DFT results

formula; system; method; remark; result
free-standing (011) slab of polar orthorhombic (Pca21) ZrO2 with 8 cation layers; polar axis ∥ c, surface O-to-F exchange (2 F per O) at a coverage of 3 exchanged O per 38 Å² on each face; one-shot HSE06 on r²SCAN+rVV10 orbitals and geometries; "not checked against measurements; the k-mesh can miss a band edge"; "electron affinity from the bulk CBM at the positive polar surface 3.31 eV; electron affinity E_vac − EC (bulk EC, surface with negative bound polarization charge) 5.04 eV"
free-standing (111) slab of polar orthorhombic (Pca21) Hf0.5Zr0.5O2 with 5 cation layers; polar axis [001], Hf planes alternating with Zr planes, adsorbed F⁻ (positive face) and H⁺ (negative face), each at a coverage of 1 per 45 Å²; r²SCAN+rVV10; "not checked against measurements; sensitive to the arrangement of H; the k-mesh can miss a band edge"; "electron affinity from the bulk CBM at the positive polar surface 3.07 eV; electron affinity E_vac − EC (bulk EC, surface with negative bound polarization charge) 1.88 eV"
free-standing (100) slab of polar orthorhombic (Pca21) HfO2 with 6 cation layers; c-axis polarization, 3 H2O added to each side of the slab, in-plane cell area 25 Å²; HSE06 on r²SCAN+rVV10 geometries; "not checked against measurements; some molecules are loosely bound and turn easily; sensitive to the arrangement of H; the k-mesh can miss a band edge"; "EEA from the bulk CB edge on the high-vacuum-level side of the film 1.05 eV; depth of the bulk conduction band minimum below vacuum on the lower-vacuum-level side 1.02 eV"
freestanding (110)-oriented rutile TiO2 (P42/mnm) film 4 cation layers thick; biaxial strain ε = -2%, bare surfaces; HSE06 on r²SCAN+rVV10 geometries; "not checked against measurements; the k-mesh can miss a band edge"; EA (bulk band edge, mean of both faces) 5.03 eV